First-principles data

crystal & symmetry & case & functional & remark & result \\
\hline
orthorhombic SnCd2Se2Te & Imm2, No. 44 & constrained to the Ge2SnSe2Te lattice & DFT-PBEsol & - & mean nearest-neighbour (NN) spacing 2.862 Å; average distance from the Cd site to its 6 nearest neighbors 2.900 Å \\
Ta4Mn9Co3 & P-6m2 & - & DFT-PBE & - & cell volume per atom 13.1 Å^3/atom \\
hexagonal molybdenum phosphide & - & - & DFT (LDA) & - & heat of formation -0.75 eV/atom \\
cubic cesium tin iodide & Pm-3m, No. 221 & - & DFT-PBEsol & - & isotropic shear modulus μ (Hill approximation) 8.32 GPa; VRH Young's modulus 21.66 GPa; elastic tensor component C11 44.99 GPa; elastic tensor component C12 4.75 GPa; elastic tensor component C44 4.16 GPa \\
V6GaPb & Pm-3 & - & PET-OMat-S (machine-learned potential) & - & heat of formation 0.04 eV/atom \\
monoclinic Cd4S3Se & Cm, No. 8 & under 6 GPa & DFT-PBE & - & a-axis lattice constant 15.19 Å; unit-cell edge length b 4.114 Å; lattice parameter c 7.115 Å; crystallographic density Dx 5.279 g/cm³; mean nearest-neighbour (NN) spacing 2.503 Å; shortest Se–X distance (X in the first shell) 2.577 Å \\
tetragonal BST50 & P4mm, No. 99 & (110) in-plane biaxial strain of +2% & DFT-PBEsol & - & cell volume per atom 12.6 Å^3/atom \\
orthorhombic Ta5Zr2TiSi4 & Cmm2, No. 35 & -3% strain along the [010] axis, no transverse cell relaxation & DFT (r2SCAN) & - & density of states within about 0.4 eV of the Fermi energy 0.538 states/eV per atom; energy relative to the unstrained structure 17.59 meV per atom; σ (uniaxial, tension positive) -11.73 GPa \\
cubic TlCrRb2F6 & Fm-3m, No. 225 & - & MACE-MPA-0 (machine-learned potential) & - & cell volume per atom 19.9 Å^3/atom \\
monoclinic Ti3HfO8 & Cm, No. 8 & - & GFN1-xTB (tight binding) & doubtful & me* 2.95 m_e \\
rhombohedral SnZn2SiO6 & R3, No. 146 & - & DFT-PBEsol & - & me* 0.25 m_e \\
cubic CoNaCs2F6 & Fm-3m, No. 225 & - & DFT (r2SCAN) & doubtful: the average over energy may be far from the value at the Fermi level itself, and can even change the other way & density of states within about 0.2 eV of the Fermi energy 0.761 states/eV per atom \\
hexagonal NbTiN2 & P-6m2, No. 187 & - & PET-OMAD-S (machine-learned potential) & - & elastic tensor component C44 136.9 GPa; Voigt-Reuss-Hill Poisson ratio ν_VRH 0.243; vL (polycrystal) 8.511 km s⁻¹; transverse elastic wave velocity in the polycrystal 4.960 km s⁻¹; Debye temperature from elastic constants 758.2 K \\
orthorhombic GeHf2O6 & C222, No. 21 & (100) in-plane biaxial strain of +1% & r2SCAN+rVV10 & - & calculated bandgap 4.74 eV \\
Ti2CuAl & P4/mmm & - & DFT-PBEsol & - & a-axis lattice constant 3.810 Å; lattice parameter c 4.029 Å; crystallographic density Dx 5.289 g/cm³; mean nearest-neighbour (NN) spacing 2.694 Å \\
rhombohedral B2AsSb & R3m, No. 160 & constrained to the B2PSb lattice & BLYP & - & calculated direct band gap 2.031 eV \\
tetragonal Al2Ir & P4/mmm, No. 123 & +1.5% [110] uniaxial strain & MACE-MPA-0 (machine-learned potential) & - & lowest optical phonon frequency at Γ (imaginary shown as negative) 158.9 cm⁻¹ \\
tetragonal Al2InP2As & I-4m2, No. 119 & - & DFT-PBEsol & - & cell volume per atom 22.8 Å^3/atom \\
rhombohedral NbBiCs4Cl12 & R-3m, No. 166 & - & PET-OMat-S (machine-learned potential) & - & elastic tensor component C44 1.91 GPa; Voigt-Reuss-Hill Poisson ratio ν_VRH 0.262; vL (polycrystal) 1.612 km s⁻¹; transverse elastic wave velocity in the polycrystal 0.916 km s⁻¹; Debye temperature from elastic constants 90.80 K \\
VWSe4 & - & sheet & vdW-DF-cx & - & electron work function 5.50 eV \\
TiCo2Al & P4/mmm & - & DFT-PBE & - & calculated bandgap 0.00 eV \\
monoclinic MgVAs & C2, No. 5 & constrained to the VInAs lattice & DFT-PBE & - & density of states within about 0.2 eV of the Fermi energy 0.852 states/eV per atom \\
hexagonal MgNi4Ge & P-6m2, No. 187 & - & PET-OMat-S (machine-learned potential) & - & incompressibility 150 GPa \\
tetragonal PbRuBa2O6 & P4/mmm, No. 123 & +3.6% [100] uniaxial strain & DFT-PBEsol & - & lattice parameter c 8.352 Å; crystallographic density Dx 7.554 g/cm³; mean nearest-neighbour (NN) spacing 2.195 Å; shortest Ba–X distance (X in the first shell) 2.856 Å; longest Ba–neighbour distance in the first coordination sphere 3.087 Å; mean lateral strain ε_lat -0.838 % \\